DFT results

BeCd<sub>4</sub>Te<sub>5</sub> in I-4, no. 82 / r2SCAN+rVV10 with the gap of HSE06, with independent particles / largest principal static electronic refractive index n(0) 2.70 / single-oscillator energy E<sub>0</sub> 4.7 eV
Ra2La2O5 in Cmce / r2SCAN with the gap of HSE06, with independent particles / largest principal static electronic refractive index n(0) 2.08 / single-oscillator energy E<sub>0</sub> 9.1 eV